Task: estimate the r²SCAN result for a monoclinic HgPt(100) slab (C2/m, No. 12).
Answer: surface energy per unit area 0.79 J/m^2

Task: estimate the r²SCAN result for Ti2Zn3Si (P63/mmc).
Answer: enthalpy of formation -0.33 eV atom⁻¹

Task: estimate the r2SCAN+rVV10 result for InBS3 (C2/c).
Answer: mean atomic volume 19.3 Å3/atom

Task: estimate the r²SCAN result for LaYIrO5 (C2/m).
Answer: highest magnetic moment on any atom 0.44 μ_B, saturation magnetization 0.10 T and energy by which FM order is favored over the best competing order 2 meV per magnetic atom